Simulation summary

Within DFT-PBEsol, a Ti3VC3(001) slab (Cmcm) (8.6 Å thick) is found to have an E_surf of 1.91 J/m^2.

Within DFT (r2SCAN), a Mg2Ga(10-10) slab (P-62m) (4.7 Å thick) is found to have an E_surf of 0.75 J/m^2.

Within PET-MAD-S 1.6 (machine-learned potential), an YPdGa(001) slab (Pnma) (11.3 Å thick) is found to have an E_surf of 1.63 J/m^2.

Within HSE12s, a La3Cu2Zn7(100) slab (C2/m) (4.4 Å thick) (remark: doubtful: it includes the strain energy of another functional's geometry) is found to have an E_surf of 0.97 J/m^2.

The (101) surface of AuAg4 (I4/mmm) (8.5 Å film) was studied in hybrid DFT (HSE06) (remark: doubtful: it includes the strain energy of another functional's geometry), where its E_surf equals 0.93 J/m^2.

Within hybrid DFT (HSE06), a Nb2W2Mo3(100) slab (C2/m) (5.0 Å thick) (remark: doubtful: it includes the strain energy of another functional's geometry) is found to have an E_surf of 3.42 J/m^2.

Within hybrid DFT (HSE06), a MoRh3Al2(110) slab (P4/mmm) (4.0 Å thick) (remark: doubtful: it includes the strain energy of another functional's geometry) is found to have an E_surf of 2.41 J/m^2.

Within hybrid DFT (HSE06), a FeBi2SnO6(010) slab (P21/c) (9.0 Å thick) is found to have an E_surf of 0.64 J/m^2.